DFT results

* Ba2ScZrO6 in #225: r²SCAN K0 142 GPa